First-principles data

1. FeIrCaGe<sub>2</sub> [I-4m2, tetragonal], Ba<sub>Ca</sub>, 1 out of 5: r²SCAN a-axis length 4.110 Å, lattice parameter c 10.76 Å, average distance from the dopant site to its 16 nearest neighbors 3.317 Å, change in cell volume per atom 3.363 %
2. MoTa<sub>3</sub>, (100) surface slab, around 9 Å thick, {110} surface in the parent cubic setting, substitutional Cr on the outermost Mo sites: r²SCAN calculated electronic band gap 0.00 eV
3. Al<sub>5</sub>Ru<sub>6</sub>Ti (0 1 0) surface [Cmmm, orthorhombic], d<sub>slab</sub> = 12.7 Å: PBEsol E<sub>vac</sub> − E<sub>F</sub> 4.77 eV
4. Cu2GeSe3 [Cmc21], (110) surface, 11.7 Å film: LDA+U calculated electronic band gap 0.70 eV [experiment: bulk Cu2GeSe3 (monoclinic): band gap = 0.78 eV]
5. TiSi<sub>2</sub>C<sub>3</sub> (11-20) surface [P3m1, trigonal], d<sub>slab</sub> = 4.7 Å: r2SCAN+rVV10 E<sub>vac</sub> − E<sub>F</sub> 4.60 eV
6. ε-InSe [P-6m2], Rh substituting for In (site 2 of 2), 1 in 16: LDA (remark: doubtful: it includes the strain energy of another functional's geometry) substitution energy E<sub>sub</sub> 2.22 eV
7. Ta<sub>2</sub>Ba<sub>4</sub>O<sub>9</sub> [P6<sub>3</sub>/m, hexagonal], Ge<sub>Ta</sub>, 1 out of 4: PBEsol substitution energy E<sub>sub</sub> 6.61 eV
8. Mo<sub>2</sub>WS<sub>5</sub>Te [Cm, monoclinic]: PBEsol m<sub>e</sub>* 0.63 m_0
9. ordered Hf<sub>2</sub>In<sub>0.5</sub>Ga<sub>0.5</sub>N (11-20) surface [P-6m2, hexagonal], d<sub>slab</sub> = 6.4 Å: PBEsol E<sub>vac</sub> − E<sub>F</sub> 3.41 eV
10. CuPdZrMg (1 1 0) surface [F-43m, cubic], d<sub>slab</sub> = 9.1 Å: LDA E<sub>vac</sub> − E<sub>F</sub> 3.89 eV
11. ordered In<sub>0.25</sub>Al<sub>0.75</sub>P<sub>0.75</sub>As<sub>0.25</sub> [Cm, monoclinic], V<sub>In</sub><sup>0</sup>, 48 atoms/cell: DD-r2SCANH total magnetic moment per cell 3 Bohr magnetons, maximum local spin moment 0.434 Bohr magnetons
12. Al<sub>3</sub>AgBa [I4mm, tetragonal], V<sub>Ba</sub><sup>0</sup>, 25 atoms/cell: r2SCAN+SOC density of electronic states g(E) within roughly 0.4 eV on either side of the Fermi level 0.431 states/eV per atom